{"compound": "amorphous-phase Ta3N5", "system": "reaction Ta-N + HCl → Ta-Cl + H-N of one molecule with one Ta-N bond, product state at one 1.97 Å bond chosen for a low-energy transition state, attacked Ta bonded to 5 N, leaving N bonded to 3 Ta at 100° and 135° to that bond", "method": "r2SCAN+rVV10", "remark": "a learned potential made the glass; other bonds change too; the molecule falls apart with no barrier; the attacked bond doesn't fully break", "Bader effective charge of the Ta being attacked [e]": 2.59, "net atomic charge of the leaving N from Bader analysis [e]": -1.51, "q_Bader(Cl of the molecule) [e]": -0.59, "Bader effective charge of the H atom that undergoes transfer [e]": 0.46}